{"formula": "K2GeF6", "sg": "P-3m1", "case": "(0001) surface, ending in K over 3 F", "xc": "DFT-r2SCAN", "outward relaxation of surface K atoms relative to the slab center [Å]": -0.19}
{"formula": "Sb2AsSe2(10-1) slab", "sg": "C2/m", "case": "Sb-terminated, with Se and As beneath", "xc": "r2SCAN+rVV10", "outward relaxation of surface Sb atoms relative to the slab center [Å]": -0.45}
{"formula": "ScVO2(SeO3)2", "sg": "P21/c", "case": "(011) surface, ending in half a plane of O over Se, O, O, half a plane of O and ScO", "xc": "DFT-r2SCAN", "outward relaxation of surface O atoms relative to the slab center [Å]": -0.20}
{"formula": "CaCo2F6(11-20) slab", "sg": "P-31m", "case": "terminated by 2 F, with F beneath", "xc": "r2SCAN+U", "outward relaxation of surface F atoms relative to the slab center [Å]": -0.11}
{"formula": "RuRhGa2(110) slab", "sg": "Fm-3m", "case": "RuRhGa2-terminated, with RuRhGa2 beneath", "xc": "DFT-r2SCAN", "outward relaxation of surface Ru atoms relative to the slab center [Å]": -0.08, "outward relaxation of surface Rh atoms relative to the slab center [Å]": -0.08, "outward relaxation of surface Ga atoms relative to the slab center [Å]": 0.06}
{"formula": "MgBeO2", "sg": "Pna21", "case": "(010) surface, ending in O over MgBe", "xc": "DFT-r2SCAN", "outward relaxation of surface O atoms relative to the slab center [Å]": -0.07}
{"formula": "Hf2N2S(10-10) slab", "sg": "P-3m1", "case": "terminated by a half layer of S, with HfN beneath", "xc": "DFT-r2SCAN", "outward relaxation of surface S atoms relative to the slab center [Å]": 0.46}
{"formula": "Li4Ca2MgSi2N6", "sg": "C2/m", "case": "(20-1) surface, ending in Li2Si over 2 N", "xc": "DFT-r2SCAN", "outward relaxation of surface Si atoms relative to the slab center [Å]": -0.44, "outward relaxation of surface Li atoms relative to the slab center [Å]": -0.07}
{"formula": "La2MgO4", "sg": "I4/mmm", "case": "(001) surface, ending in O over La", "xc": "DFT-r2SCAN", "outward relaxation of surface O atoms relative to the slab center [Å]": -0.01}
{"formula": "Ti2MoSn(100) slab", "sg": "P4/mmm", "case": "terminated by a half layer of Ti, with MoSn beneath", "xc": "DFT-r2SCAN", "outward relaxation of surface Ti atoms relative to the slab center [Å]": -0.23}
{"formula": "SrHg2(101) slab", "sg": "Imma", "case": "terminated by 2 Hg, with Sr beneath", "xc": "DFT-r2SCAN", "outward relaxation of surface Hg atoms relative to the slab center [Å]": 0.01}
{"formula": "Hf2PdSb3(100) slab", "sg": "P-4m2", "case": "terminated by a half layer of HfSb2, with HfPdSb beneath", "xc": "DFT-r2SCAN", "outward relaxation of surface Hf atoms relative to the slab center [Å]": -0.39}